DFT results

Crystal	Case	Functional	Remark	Result
bare Pt(111)	N atom (bonded to 2 C and Hf, and to Pt of the surface; one of 3 alike) of intact adsorbed HfCp(NMe2)3, coverage 0.94 per nm²	r²SCAN+rVV10	-	N-C bond distance 1.47 Å; N-Hf bond distance 2.19 Å; nitrogen–platinum bond distance to the surface 2.14 Å; vertical distance above the highest heavy atom of the adsorbate-free surface 2.5 Å
hydroxylated hexagonal La2O3(0001), with 10.0 OH per nm²	N atom (in C4H13N2OZr; bonded to 2 C and Zr; accepting an H bond from O; one of 2 alike) of the adsorbed product of the step O-Zr(NMe2)3* + H2O → O-Zr(NMe2)2(OH)* + HNMe2 (earlier: Zr(NMe2)4 binds at O-H and loses NMe2 as HNMe2), coverage 0.83 per nm²	r²SCAN+rVV10	one of several forms of this termination; the surface is metastable, as it has a lower form; the product may have lower forms	N-C bond distance 1.45 Å; N-Zr bond distance 2.19 Å; r(H···A) as hydrogen-bond acceptor from O–H 2.04 Å; vertical distance above the highest heavy atom of the adsorbate-free surface 1.8 Å
Mo(110) with one threefold-site O atom per two top-layer Mo atoms (2×1 periodicity)	N atom (in C9H24HfN3; bonded to 2 C and Hf; one of 2 alike) of reacted Hf(NEtMe)4 (split into C9H24HfN3 (on Mo and O) and C3H8N (on Mo)), coverage 0.55 per nm²	r²SCAN+rVV10	other products may be lower	N-C bond distance 1.46 Å; N-Hf bond distance 2.04 Å; vertical distance above the highest heavy atom of the adsorbate-free surface 3.1 Å